Computed values

We ran HSEsol on Ti₂ZrPb₃O₉ [Pmm2] (-1% biaxial strain in the (001) plane) and found that its computed lowest direct band-gap energy E_dir is 3.558 eV.
When AlB₃As₄ [Imm2] is calculated with PBE+D3(BJ), the computed lowest direct band-gap energy E_dir is 0.717 eV.
When SnSi₅C₆ [P3m1] is calculated with HSE06@PBE, the computed lowest direct band-gap energy E_dir is 3.350 eV.
We ran PBE+D3(BJ) on AlB2N3 [Cmc21] (+2.4% shear strain between [010] and [001]) and found that its computed lowest direct band-gap energy E_dir is 4.344 eV.
When MgB₂ZrO₆ [R3̄] is calculated with DFT-PBE, the computed lowest direct band-gap energy E_dir is 4.444 eV.
Measurements on MgSe (zincblende, F-43m) find a band gap of 4.0 eV. We ran HSE06@PBE on B4 MgSe and found that its computed lowest direct band-gap energy E_dir is 3.565 eV.
We ran DFT-HSE06 on HfTiZr2O8 [P-1] (+3% biaxial strain in the (001) plane) and found that its computed lowest direct band-gap energy E_dir is 3.950 eV.
We ran PBEsol+D3(BJ) on AuAlAsI [R3m] and found that its computed lowest direct band-gap energy E_dir is 1.017 eV.
We ran DFT-HSE06 on InSc₂N₃ [P3̄m1] (+2% uniaxial strain along [0001]) and found that its computed lowest direct band-gap energy E_dir is 3.231 eV.
We ran HSE06@PBE on CaSrSTe [R3m] (-2% uniaxial strain along [0001]) and found that its computed lowest direct band-gap energy E_dir is 3.282 eV.
Experimentally, unstrained Si (diamond, Fd-3m) has a smallest direct gap of 3.35 eV (0 K, at zone centre). When 4H-Si [P6₃/mmc] (+3% biaxial strain in the (11-20) plane, other dimensions held) is calculated with DFT-PBE, the computed lowest direct band-gap energy E_dir is 1.033 eV.
We ran DFT-PBEsol on ZrAl₂PbO₆ [P4/mmm] (at 16 GPa) and found that its computed lowest direct band-gap energy E_dir is 2.719 eV.